- wurtzite aluminum nitride in P6_3mc, No. 186, C_N center, site fraction 1/18: PBE+D3(BJ) net spin moment of the cell 1 μB, largest spin moment on one atom 0.551 μB